Computed values

Compound, Symmetry, Case, Functional, Remark, Result
TaNiRh, C2, -, HSE, doubtful, N(E) within ~0.4 eV of EF 0.283 states/eV per atom
PuGe₃, Pm3̄m, -, PBEsol+SOC, not the ground state, N(E) within ~0.4 eV of EF 1.240 states/eV per atom; maximum local spin moment 4.064 Bohr magnetons; max. abs. orbital moment on a single atom 1.953 Bohr magnetons
Hf₆Zn₅CoN₂, Cm, closely spaced dopants, GGA-PBEsol, "doubtful: the average over energy may be far from the value at the Fermi level itself, and can even change the other way", N(E) within ~0.4 eV of EF 0.590 states/eV per atom
Sc₄Si₃, I4̄3d, "silicon-site arsenic (As_Si), 1 out of 12", r2SCAN+SOC, -, N(E) within ~0.4 eV of EF 0.559 states/eV per atom
ScHf₃N₂, P3̄m1, "neutral oxygen interstitial defect (Oᵢ), cell size N_atoms = 36", HSE, -, N(E) within ~0.4 eV of EF 0.463 states/eV per atom
SrSnS₂F, P4/nmm, -, PBEsol+D3(BJ), -, N(E) within ~0.4 eV of EF 0.194 states/eV per atom
Y₃Bi₂S, P3̄m1, "bismuth-site molybdenum (Mo_Bi), 1 out of 8", GGA-PBEsol, -, N(E) within ~0.4 eV of EF 0.457 states/eV per atom
Sr₂Cu₄GaSn₃, P4̄m2, -, rev-vdW-DF2, -, N(E) within ~0.4 eV of EF 0.424 states/eV per atom
Zr4CN, I41md, -, GGA-PBEsol, -, N(E) within ~0.4 eV of EF 0.609 states/eV per atom; Hill shear modulus 92.02 GPa; Young's modulus (Voigt–Reuss–Hill average) 235.0 GPa; elastic constant C11 332.9 GPa; elastic constant C12 87.18 GPa; elastic constant C13 101.2 GPa
Sc₃Ni₇P₄, C2/m, "neutral scandium vacancy defect (v_Sc) (16-fold site), cell size N_atoms = 28", r2SCAN+rVV10, -, N(E) within ~0.4 eV of EF 0.574 states/eV per atom
HfCoNiSi₃, R3m, -, r²SCAN, -, N(E) within ~0.4 eV of EF 0.348 states/eV per atom
discandium carbide, P3̄m1, "scandium-site lanthanum (La_Sc), 1 out of 18", r2SCAN+D3(BJ)-ATM+SOC, -, N(E) within ~0.4 eV of EF 0.741 states/eV per atom